formula	space group	system	theory	remark	result
trigonal Pt7Pd2	No. 162	-	EAM (force field)	without LO-TO splitting	top zone-centre optical mode 185 cm⁻¹
orthorhombic Y4Co3Zn	No. 25	-	r²SCAN	doubtful: it relaxed to a cell whose proportions differ from the given one's by over 8%	total magnetic moment per atom 0.2 μ_B/atom
orthorhombic AgTaNbSb3	No. 24	-	r²SCAN	-	density ρ 9.880 g/cm^3; mean NN distance 2.850 Å; a-axis lattice constant 5.469 Å; lattice constant b 5.469 Å; c-axis lattice parameter 16.79 Å; average of the 8 shortest interatomic distances from the Ag site 2.843 Å
trigonal LaPtSbO6	No. 149	-1.6% biaxial strain parallel to (10-10)	GGA-PBEsol	-	calculated minimum vertical band gap 2.457 eV
monoclinic Hg2PbBi5	No. 8	+2.4% biaxial strain parallel to (010)	OFR2	-	density of states N(E) averaged over approximately EF ± 0.2 eV 0.482 states/eV per atom
CsCl-type scandium arsenide	-	-	rSCAN	-	density of states N(E) averaged over approximately EF ± 0.2 eV 0.619 states/eV per atom
rhombohedral Na4ZnP2	No. 166	-	PET-MAD-S 1.6+D3(BJ) (machine-learned potential)	-	elastic stiffness coefficient c44 5.34 GPa; ν (Hill average) 0.298
tetragonal FePd9Zn2	No. 123	-	r²SCAN	-	density of states N(E) averaged over approximately EF ± 0.4 eV 0.770 states/eV per atom; DOS spin polarization near EF -18.27 %; largest local spin magnetic moment μ_spin 3.445 μB
tetragonal Ge8S3Se4Te	No. 123	-	TM	-	reflectance at 589 nm 67.69 %; RI at 589 nm 5.031; absorption index k at 589 nm 5.089; RI at 193 nm 1.292; absorption index k at 193 nm 1.634
FePdS2	P-6m2	-2% uniaxial strain along [0001]	HSE	-	calculated band gap Eg 0.0 eV
trigonal Eu2MnH6	No. 164	cell parameters taken from Eu2MgH6	GGA-PBEsol	-	mean NN distance 1.885 Å; average of the 6 shortest interatomic distances from the Mn site 1.719 Å
trigonal NiCu5Al4	No. 156	-	rev-vdW-DF2	-	total magnetic moment per atom 0.0 μ_B/atom
monoclinic MoPdTe4	No. 14	-	SevenNet-0 (machine-learned potential)	-	formation enthalpy -0.2 eV atom⁻¹
orthorhombic KLaAs	No. 44	-	revTPSS	-	density of states N(E) averaged over approximately EF ± 0.2 eV 0.602 states/eV per atom
MgZnO2	Cm	+0.8% biaxial strain in the (001) plane	PBEsol+D3	-	electron effective mass m* 0.26 m_0
trigonal AuNi2InSn4	No. 164	+1% biaxial strain parallel to (11-20)	HSE12	-	calculated band gap Eg 0.0 eV
hexagonal Ta4ZnGaC2	No. 187	-	vdW-DF	-	density of states N(E) averaged over approximately EF ± 0.2 eV 0.358 states/eV per atom
NbRh2Co	P4/mmm	-	SevenNet-0 (machine-learned potential)	without LO-TO splitting	top zone-centre optical mode 200 cm⁻¹
orthorhombic CaYPt2Ga	No. 44	-	HSE	-	mean atomic volume 21 Å^3/atom
trigonal In6P3AsSb2	No. 156	uniaxially strained by -1% along [0001]	PET-OMat-S (machine-learned potential)	-	ΔE vs. the undeformed cell 0.754 meV atom⁻¹; stress along the uniaxial loading direction (positive for tension) -0.776 GPa
trigonal PbH2S2	No. 164	-	HSE	-	calculated minimum vertical band gap 3.319 eV
tetragonal TaPd6Zn	No. 123	at 3 gigapascals	PET-OMat-S (machine-learned potential)	-	mean atomic volume 15 Å^3/atom
rhombohedral MnIr3O8	No. 166	-	rev-vdW-DF2	-	mean atomic volume 12 Å^3/atom
Mg2GdNi9	R-3m	-	PBEsol+U+SOC	-	density of states N(E) averaged over approximately EF ± 0.4 eV 1.078 states/eV per atom; largest local spin magnetic moment μ_spin 6.845 μB; maximum absolute site-resolved orbital moment m_orb 0.014 μB